Simulation summary

compound  method  electron barrier from the lower sheet into the upper [eV]
MoSe2/CdPSe3 heterobilayer  r2SCAN+rVV10 with HSE06 band edges  0.0330
Mo0.5W0.5Te2 on MoSe2  r2SCAN+rVV10 with HSE06 band edges  0.122
WTeS/MoSSe heterobilayer  r2SCAN+rVV10 with HSE06 band edges  -0.712
BN/PtSSe heterobilayer  r2SCAN+rVV10 with HSE06 band edges  2.81
MgAl2S4/MoSTe heterobilayer  r2SCAN+rVV10 with HSE06 band edges  0.315
ZrS3/In2Se3-tet heterobilayer  r2SCAN+rVV10 with HSE06 band edges  -0.603
PtSe2/ZrSeS heterobilayer  r2SCAN+rVV10 with HSE06 band edges  0.705
PtTeSe/HfS2 heterobilayer  r2SCAN+rVV10 with HSE06 band edges  0.317